Calculated properties

Task: estimate the r²SCAN+rVV10 result for RbSiF5(10-10) surface (P-3m1).
Answer: E_surf 0.20 J/m^2

Task: estimate the DFT-r2SCAN result for columbite-type ZrTi2O6.
Answer: total magnetic moment per atom 0.00 μB per atom

Q: What does r²SCAN+rVV10 give for LaEu2 (R-3m)?
A: The bulk modulus B_0 is 17 GPa.

Q: What does r²SCAN+rVV10 give for Li2H3IO6 (P6_3)?
A: The ΔE_f is -1.16 eV per atom.

Task: estimate the r²SCAN+rVV10 result for NaBa4AgAs2Te2(021) surface (Pmmn).
Answer: E_surf 0.64 J/m^2

Task: estimate the r²SCANh result for Mg7Zn3Ni5O15 (P1) (remark: the magnetic order is undecided).
Answer: maximum local magnetic moment 1.66 μ_B, J_s 0.00 T and energy advantage of parallel spin alignment over the best alternative arrangement -104 meV per magnetic atom

Q: What does DFT-r2SCAN give for HfSnO3 (R-3)?
A: The volume is 18.0 A^3/atom.

Q: What does DFT-r2SCAN give for TbScFe2Si4 (P21/m) (remark: 4f moments left out)?
A: The total magnetic moment per atom is 0.00 μB per atom.

Q: What does DFT-r2SCAN give for KCr6Te8 (P-3)?
A: The volume is 26.7 A^3/atom.

Q: What does DFT-PBEsol give for the (0001) surface of Hf3GeB4 (P-6m2)?
A: The E_surf is 2.45 J/m^2.

Task: estimate the DFT-r2SCAN result for Hf4ZnN2(023) surface (Cmcm).
Answer: WF 3.52 eV

Task: estimate the DFT-r2SCAN result for RbBe2(BO3)F2(0001) surface (R32).
Answer: valence band maximum below the vacuum level 5.81 eV

Task: estimate the DFT-HSE06 result for BiZr31O64 (Cm).
Answer: theoretical E_gap 2.21 eV

Q: What does r²SCAN+rVV10 give for Ba3(O2)7 (C2/m)?
A: The ΔE_f is -1.14 eV per atom.

Task: estimate the DFT-r2SCAN result for Tl2Nb4O11(100) surface (P2_1/m) (against: water).
Answer: semilocal ionization energy 5.91 eV and semi-local DFT electron affinity (EA) 3.22 eV

Task: estimate the r²SCAN+rVV10 result for NaCr2Te4 (R-3m).
Answer: shear modulus of elasticity 17 GPa and E 44 GPa

Task: estimate the DFT-r2SCAN result for Pt6SnTe (I4mm).
Answer: shear modulus of elasticity 47 GPa and E 130 GPa

Task: estimate the DFT-HSE06 result for SrSO4 (I4_1/amd).
Answer: total magnetic moment per atom 0.00 μB per atom

Q: What does r²SCAN+rVV10 give for La3Sc2Sn3 (P6_3/mcm)?
A: The volume is 29.5 A^3/atom.

Q: What does r²SCAN+U+rVV10 give for CuPd(HCO3)(NO3)3 (P2_1) (remark: the magnetic order is undecided)?
A: The maximum local magnetic moment is 0.72 μ_B, the J_s is 0.05 T and the energy advantage of parallel spin alignment over the best alternative arrangement is 0.0 meV per magnetic atom.

Q: What does the study of doping limits (r²SCAN, against HSE06's band edges) give for Li2PrNdTe4 (P2/m)?
A: The upper limit of the Fermi level under n-type doping, measured down from the CBM is -0.69 eV.

Task: estimate the r²SCAN+rVV10 result for NaMg2InTe4(110) surface (I-42m).
Answer: E_surf 0.42 J/m^2

Task: estimate the DFT-r2SCAN result for Ba3SiTeSe4 (I4/mcm).
Answer: electronic part of the relative permittivity at the r²SCAN level 5.56

Task: estimate the r²SCAN+rVV10 result for Fr2Sr2Ta3O10 (I4/mmm).
Answer: bulk modulus B_0 85 GPa

Q: What does DFT-r2SCAN give for a neutral nitrogen vacancy defect in MgZrN2 (Fd-3m) (μ_N at the N-rich limit)?
A: The E_form is 3.35 eV.

Task: estimate the DFT-r2SCAN result for LiSrAs (Pnma).
Answer: shear modulus of elasticity 29 GPa and E 71 GPa

Q: What does DFT-HSE06 give for Ga8SbAs7 (C2)?
A: The theoretical E_gap is 1.18 eV.

Task: estimate the DFT-r2SCAN result for Sc3AsTe (P4/nmm) (remark: the magnetic order is undecided).
Answer: maximum local magnetic moment 0.26 μ_B, J_s 0.03 T, magnitude of the spin polarization at the Fermi level 8 % and energy advantage of parallel spin alignment over the best alternative arrangement 0.0 meV per magnetic atom

Q: What does r²SCAN, harmonic give for Sr2CaPtSbTe2 (P6_3/mmc)?
A: The lowest zone-center optical phonon frequency from r2SCAN (imaginary modes shown as negative) is 25 1/cm, the largest vibrational wavenumber at the Brillouin-zone centre (r2SCAN, LO shift omitted) is 207 1/cm, the softest cell-doubling zone-boundary phonon in r2SCAN (imaginary frequencies given as negative) is 14 1/cm, the largest imaginary phonon frequency (r2SCAN, given as negative, 0 if none) is 0 1/cm, the upper limit of the r2SCAN phonon spectrum is 207 1/cm and the average phonon frequency ⟨ω⟩ calculated with r2SCAN is 105 1/cm.

Q: What does DFT-PBEsol give for Tc3H (P6_3/mmc)?
A: The bulk modulus B_0 is 326 GPa.

Task: estimate the DFT-r2SCAN result for Ti2TaW2C5 (P6_3/mmc).
Answer: bulk modulus B_0 327 GPa

Task: estimate the DFT-r2SCAN result for HfTaB4 (R3m).
Answer: ΔE_f -0.88 eV per atom